| Crystal | Space group | Case | Method | Result |
|---|---|---|---|---|
| cerussite (PbCO3) | Pnma | +2% biaxial strain in the (001) plane, other dimensions held | PBE | mean distance to the closest neighbouring atom 1.560 Å; shortest Pb nearest-neighbour distance 2.583 Å; longest Pb–neighbour distance in the first coordination sphere 2.865 Å |
| tetragonal Ba2SnTiO6 | P4/mmm, #123 | in the Pb2SnTiO6 lattice | PBE | mean distance to the closest neighbouring atom 2.163 Å; average distance from the Ba site to its 12 nearest neighbors 2.859 Å |